| Compound | Space group | Theory | Remark | Minimum lattice thermal conductivity [W/m·K] |
|---|---|---|---|---|
| LaRhPdSb2 | P4/nmm | DFT (r2SCAN) | metallic, and in good metals electrons carry most of the heat | 0.57 |